{"compound": "RbLiWO4", "space_group": "I-4", "method": "r²SCAN+D3(BJ)", "remark": "doubtful", "hole mass (harmonic mean over directions) [m_e]": 4.571}
{"compound": "V4AlSe8", "space_group": "F-43m", "system": "(001) surface, 10.1 Å film", "method": "r²SCAN", "net moment [μB per atom]": 0.54}
{"compound": "InGaAl2B2P6", "space_group": "P1, No. 1", "method": "r²SCAN", "density [g/cm³]": 3.448, "mean distance to the nearest neighbour [Å]": 2.131, "lattice constant a [Å]": 6.402, "lattice constant b [Å]": 6.411, "lattice constant c [Å]": 6.449, "mean distance from In to its 4 nearest neighbours [Å]": 2.496}
{"compound": "Ca3Gd4O9", "space_group": "R3, No. 146", "system": "Ca-site Lu (Lu(Ca)) (site 2 of 3), 1/6 substitution", "method": "r²SCAN", "largest spin moment on one atom [μB]": 6.935}